Computed values

wurtzite GaN, Be-Cd pair (Be_{Ga}–Cd_{Ga}), energetically preferred configuration in each charge state / DD-r2SCAN (remark: not checked against measurements) / relaxation volume (charge -1, Fermi level at the valence band top): 1.8 Å³ / relaxation volume (charge -1, Fermi level at the conduction band bottom): -4.2 Å³ / slope of the formation energy with tensile biaxial strain in the (001) plane (charge -1, Fermi level at the valence band top): 8 meV/% / slope of the formation energy with tensile strain under uniaxial stress along [100] (charge -1, Fermi level at the valence band top, minimum over orientations): -17 meV/% / slope of the formation energy with tensile strain under uniaxial stress along [100] (charge -1, Fermi level at the valence band top, maximum over orientations): 14 meV/%
beta-Ga2O3, Ca-vacancy pair (Ca_{Ga}–V_{Ga}), Ga site of CN 4 (mean Ga–O 1.84 Å) plus Ga site of CN 6 (mean Ga–O 2.00 Å), net spin 2 μB at charge +2, 1 μB at charge +1, metastable at charges +2 and +1 / HISS (remark: one charge is never the lowest (negative U); the same atoms are lower as another defect; may be a broken-symmetry spin state; the carrier's state changes on the way, so the curve is extrapolated; the carrier changes its orbital on the way; such barriers missed their lab check, and real ones can be far lower) / Marcus capture barrier (electron capture at charge +2): 2.26 eV
hexagonal Ti5Si3 (space group P63/mcm), vacancy-assisted Cr migration, occupying the Ti lattice site, associated with a missing Ti atom / RPBE on r2SCAN geometries (remark: not checked against measurements; activation energies built on it missed their lab check) / migration barrier (along [001]): 2.88 eV / upper bound on the migration barrier (in all three dimensions): 3.60 eV / top of the highest hop in which the guest moves (above the lowest guest-vacancy pair): 3.15 eV
a-InGaZnO (In:Ga:Zn = 3:1:1), O atom (bonded to 3 In and 1 Zn; 2.99 Å from the defect) at an O vacancy with one H 2.7 Å away (charge -1; as H on metal; the missing O was bonded to 2 In and 1 Ga; the metals nearest to the vacant site are In at 1.5 Å, Ga at 1.7 Å, In at 2.9 Å, Zn at 3.2 Å and In at 3.3 Å) / LAK on r2SCAN geometries (remark: such values missed their lab check; a learned potential made the glass; metals trap two of the electrons, and in HSE06 such forms are almost never as stable as charge +1; includes a lasting rearrangement of the glass) / quadrupole coupling C_Q of ¹⁷O: -3.43 MHz
dissociation of adsorbed AlH(CH3)Cl into adsorbed AlHCl and CH3 on Al/Cu-terminated η2-CuAl(001) (axis setting b < c < a) / harmonic transition-state theory on RPBE//rev-vdW-DF2 / log10 of the forward rate constant in s⁻¹ (200 °C): 5.1 / log10 of the forward rate constant in s⁻¹ (300 °C): 6.5 / log10 of the forward rate constant in s⁻¹ (400 °C): 7.4 / log10 of the backward rate constant in s⁻¹ (300 °C, per site at unit coverages): 6.4 / log10 of the reaction probability per collision from the gas (300 °C): -0.2
cluster of 6 Ag atoms on Mo(110) precovered with 0.5 ML of O at threefold sites in a (2×1) pattern, unreacted with the surface / RPBE (remark: the same calculation in r2SCAN+rVV10 missed its lab check; a larger cell may hold a lower, longer shape; the flat form isn't level) / energy of the heaped or upright form less the flat-lying form: -0.25 eV
amorphous Ga-Zn oxide (Ga:Zn = 1:1), O atom (bonded to 2 Ga and 1 Zn; 3.95 Å from the defect) at interstitial H (charge -1; as a hydroxyl; nearest metals Zn at 2.4 Å, Ga at 2.5 Å, Ga at 2.6 Å, Zn at 2.7 Å and Ga at 3.0 Å) / r2SCAN meta-GGA (remark: not checked against measurements; a learned potential made the glass; metals trap two of the electrons; includes a lasting rearrangement of the glass; without the cell's charged background, about 0.2 eV higher per unit of positive charge; with the core hole its sign may differ) / initial-state O 1s binding-energy shift (relative to its element's mean in the defect-free film): -0.55 eV / initial-state O 1s binding-energy shift (relative to the same atom without the defect): -0.08 eV
0.25 ML O(fcc)/Pt(111)-(2×2), surface Pt atom (bonded to 9 Pt, and to O of the adsorbate; 1.2 Å below the adsorbate-free surface's top heavy atom) beside reacted acetic acid (split into C2H3O (on O and Pt) and OH (on Pt)), 0.94 nm⁻² coverage / r2SCAN ΔSCF on r2SCAN+rVV10 geometries (remark: other products may be lower) / core-level Pt 4f7/2 binding energy (from the Fermi level, calibrated to one measured line): 71.17 eV / core-level Pt 4f7/2 binding-energy shift (relative to the substrate's own line): 0.11 eV / initial-state part of the Pt 4f7/2 shift (relative to the substrate's own line): 0.04 eV / final-state (screening) part of the Pt 4f7/2 shift (relative to the substrate's own line): 0.07 eV
intermediate of the gas-phase protolysis TiCpCl3 + N2H4 → Ti(NH2NH)CpCl2 + HCl, singlet state, with the old H-N and the new Ti-N as its only reacting bonds / r2SCAN-D4//ωB97X-D3(BJ) (remark: not checked against measurements) / enthalpy at 298 K relative to the separated reactants: -28.3 kJ/mol
the aqueous equilibrium [Ce(H2PO4)(H2O)8]³⁺ + H2PO4⁻ ⇌ [Ce(H2PO4)2(H2O)7]²⁺ + H2O, ligand, in any protonation state: phosphate / ωB97M-V/C-PCM//B3LYP-D4 with no outer waters (remark: the same calculation in ωB97M-V/SMD missed its lab check) / log10 of the binding constant at 25 °C: 20.1
Si(100)-(2×1) with the dangling bond of each dimer atom saturated by H, band of the bend of SiH bonded to three Si (6 modes per cell) at the reacting site after the step Si-H* + SiCl4 → Si-SiCl3* + HCl, computational cell 1.2 nm² in area / rev-vdW-DF2 (remark: not checked against measurements; the product may have lower forms) / infrared intensity (per cell, field normal to the surface): 0.8 km/mol
a single Mo adatom on monolayer h-BN under 1.5% of biaxial tension / GGA-PBEsol (remark: the same calculation in r2SCAN+rVV10 missed its lab check on barriers; a barrier under about 0.01 eV isn't resolved; the program warned about an electronic state) / hopping diffusion barrier in the easiest direction: 0.003 eV
single-layer NbOI2-type TaOClBr in which Cl and Br occupy alternate bridge sites and each short metal pair straddles a bridging Cl, PE phase, fixed FE cell / r2SCAN meta-GGA (remark: not checked against measurements; it has no polar well) / energy relative to the polar form: 0.0 meV per 8-atom cell
fluorinated rutile SnO2(110), with 4.7 terminal F and 4.7 bridging F per nm², band of the symmetric Sn-F stretch of F bonded to two Sn (6 modes per cell), 1.3 nm² cell / r2SCAN+rVV10 (remark: not checked against measurements) / infrared intensity (per cell, field normal to the surface): 66 km/mol
first transition state in the aqueous oxidation of the Si-Si bond of SiH2-Si on an edge of a ten-atom cage cut from silicon and capped with H, as on a (100) face (a cluster model of silicon) by peracetic acid with HF, 3 further explicit waters, etchant at 1 mol/L, its parts already together, multistep oxidation; at this point: Si-O forms / B3LYP-D4/C-PCM / Si-Si distance (bond to the leaving group): 2.347 Å / magnitude of the imaginary frequency: 84 cm-1 / Si-O distance (forming bond): 2.432 Å / angle between the forming bond and the bond to the leaving group: 78 degrees
Ta(NH2)* + CH3O* formation from Ta(CH3O)(NH2)* on the (10-11) plane of ε-TaN with a terminating N layer / rev-vdW-DF2 (remark: this method puts whole depositions too far uphill) / reaction energy (each species adsorbed separately): 0.17 eV
gaseous LaH(NEtMe)2⁺, doublet, cation of: bis(ethylmethylamido)hydridolanthanum / ωB97X-D3(BJ) / Hirshfeld charge on the La atom: 0.93 e / Hirshfeld charge on the lone H on the central La: -0.26 e / least positive Hirshfeld charge on one ethylmethylamido ligand: -0.08 e / most positive Hirshfeld charge on one ethylmethylamido ligand: 0.41 e / Hirshfeld spin population on the La atom: 0.00 / Hirshfeld spin population on the lone H on the central La: 0.00
indium zinc oxide (amorphous, 5 In per 1 Zn), O atom (bonded to 4 In; 3.89 Å from the defect) at an O vacancy holding two H (charge 0; as two H on metals; the missing O was bonded to 3 In; nearest metals In at 1.8 Å, In at 2.3 Å, In at 2.4 Å, In at 3.1 Å and In at 3.3 Å) / HSE06 on r2SCAN geometries (remark: such values missed their lab check; a learned potential made the glass) / quadrupole coupling C_Q of ¹⁷O: 2.54 MHz
4H-SiC (space group P63mc), P on Si's site next to vanadium (V, which isn't a vacancy) on Si's site, 4H polytype, charge +1, spin 1/2, on the quasi-cubic site of Si and the quasi-cubic site of Si, about C1 symmetry, nucleus: Si with 4 C at 1.88 to 1.89 Å, 3.06 Å from the atom with the most spin / HSE06 hybrid DFT / net spin on the atom (in its Voronoi cell): 0.009 electrons / net s spin on the atom (in its PAW sphere): 0.003 electrons / net p spin on the atom (in its PAW sphere): 0.005 electrons
tetragonal WSi2 (space group I4/mmm), He in an interstitial position, lowest-energy site, He coordinated by 4 Si, relative to He gas / r2SCAN+rVV10 on rescaled r2SCAN geometries (remark: not checked against measurements) / solution energy (without zero-point energy): 5.83 eV / solution energy (with zero-point energy from r2SCAN): 5.98 eV
antipolar orthorhombic (Pbca) Hf0.5Zr0.5O2 with La on 6.25% of the cation sites and P on 6.25% of the cation sites, stress-free, one quasi-random Hf14Zr14La2P2O64 cell / DFT-LDA (remark: not checked against measurements) / shortest edge of the pseudocubic cell: 5.064 Å / middle edge of the pseudocubic cell: 5.067 Å / longest edge of the pseudocubic cell: 5.198 Å
Ru (space group P63/mmc), ordered alloy with Te on 1 of 16 Ru sites, neutral Ru15Te cell of symmetry P-6m2, in tension along [0001], other stresses relaxed / r2SCAN meta-GGA (remark: run without spin, though a magnetic state lies lower at the highest stress) / true tensile stress (at 11.2% tensile strain): 33.4 GPa / true tensile stress (at 12.5% tensile strain): 32.4 GPa / true tensile stress (at 15% tensile strain): 30.3 GPa
Rh (space group Fm-3m), randomly placed Cl atoms on Rh sites, 2.9 per 100 lattice sites / GGA-PBEsol / density: 12.4 g/cm³ / volume change from the perfect crystal with as many sites (uncertain by 0.5 points or more): 0.8 %
amorphous In-Ga-Zn oxide (In:Ga:Zn = 1:4:1), Ga atom (bonded to 5 O; 3.71 Å from the defect) at an O vacancy (charge 0; the missing O was bonded to 3 Ga; nearest metals Ga at 1.4 Å, Ga at 1.7 Å, Ga at 2.0 Å, Ga at 3.3 Å and Ga at 3.7 Å) / r2SCAN meta-GGA (remark: not checked against measurements; a learned potential made the glass; includes a lasting rearrangement of the glass; with the core hole its sign may differ) / initial-state Ga 1s binding-energy shift (relative to its element's mean in the defect-free film): 0.26 eV / initial-state Ga 1s binding-energy shift (relative to the same atom without the defect): 0.36 eV